Simulation summary

copper (space group Fm3̄m), Mn_Cu + C_i defect complex, 108-site supercell, pair separation 3.08 Å, 3 common host neighbors, C coordinated by 6 Cu | DFT-r2SCAN | magnetic moment on the Mn atom: 3.96 μB | magnetic moment on the C atom: 0.00 μB
tantalum disilicide (space group P6₂22), Mn_Ta center | PBEsol on r2SCAN geometries | magnetic moment on the Mn atom: 0.4 μB
TiAlN₂ (space group I4₁/amd), Mnᵢ diffusion, ordered alloy | optB86b-vdW on r2SCAN geometries | transition-state manganese magnetic moment: 0.79 μB
scandium trialuminide (space group Pm3̄m), manganese diffusion via vacancies, replacing aluminum, with an aluminum-site vacancy as its partner | PBEsol on r2SCAN geometries | magnetic moment of Mn in the lowest-energy state: 2.71 μB
aluminium (space group Fm3̄m), Mn replacing Al at the coherent twin interface with (111) twin plane | DFT-r2SCAN | local magnetic moment on Mn in the site adjacent to the fault plane: 3.25 μB | m_Mn away from the fault (bulk-like site): 3.24 μB